Calculated properties

## w-AlN, defect pair of a vacancy on the nitrogen sublattice and a silicon substitutional on aluminum, charge state 0, C_3v symmetry
PBEsol at r2SCAN's lattice results
mean separation of the defect's silicon atom from 3 neighbouring nitrogen atoms: 1.832 Å